Simulation summary

At the HSE06 level, V_O with 2 added H near the a-HfO$_2$/a-InGa$_3$Zn$_2$O$_8$ interface (depth in a-InGa$_3$Zn$_2$O$_8$ = 6.3 Å, relative to interface 1) (remark: one site in one model; a nearby site is lower; a lower state of another sort isn't counted; a lower structure may be missing; the passivant doesn't stay bonded at the defect; the defect moves or rebonds away from this site; includes a wider rearrangement of the stack; not checked against measurements) shows a binding energy (positive if bound) relative to 2 separate atoms of interstitial H 4.9 Å into the amorphous InGa3Zn2O8 (Fermi level at the VBM of amorphous InGa3Zn2O8) of -0.36 eV and a binding energy (positive if bound) relative to 2 separate atoms of interstitial H 4.9 Å into the amorphous InGa3Zn2O8 (Fermi level at mid-gap of amorphous InGa3Zn2O8) of -0.36 eV.